Calculated properties

- Tl3AcOs2O9 (P-3m1): r2SCAN meta-GGA bandgap calculated with spin–orbit coupling (SOC) 0.00 eV
- SrSn2Se4 (Cmcm): r²SCAN+rVV10 bandgap calculated with spin–orbit coupling (SOC) 0.00 eV
- CaYbCu2Sb2 (P-3m1): HSE06 hybrid DFT bandgap calculated with spin–orbit coupling (SOC) 0.00 eV
- Sr2AgAuBi2 (P3m1): HSE06 hybrid DFT bandgap calculated with spin–orbit coupling (SOC) 0.00 eV